First-principles data

When host Si-O bond close to the interface of an amorphous SiO<sub>2</sub> film on amorphous InGaZnO<sub>4</sub> (0.4 Å into the amorphous InGaZnO4 from interface 1, total charge 0, reaction: Si-O + H2S → Si-SH + H-O) is calculated with HSE06 (remark: one path at one site in one model; not checked against measurements), the formation energy of the initial state from the neutral site and gas-phase H<sub>2</sub>S is 1.20 eV, the transition-state energy, E<sub>TS</sub>, with the bare neutral site and H<sub>2</sub>S in the gas phase as the energy zero is 4.76 eV and the final-state energy relative to the isolated neutral site and gas-phase H<sub>2</sub>S is 2.58 eV.

We ran r2SCAN+rVV10 on a normal Si–Si bond close to the interface between a nitrided SiO<sub>2</sub> film and a (001)-oriented Si substrate (1.2 Å into the Si from interface 1, total charge 0, reaction: Si-Si + H2S → Si-SH + H-Si) (remark: one path at one site in one model; not checked against measurements) and found that its formation energy of the initial state from the neutral site and gas-phase H<sub>2</sub>S is -0.35 eV, its transition-state energy, E<sub>TS</sub>, with the bare neutral site and H<sub>2</sub>S in the gas phase as the energy zero is 1.44 eV and its final-state energy relative to the isolated neutral site and gas-phase H<sub>2</sub>S is 0.50 eV.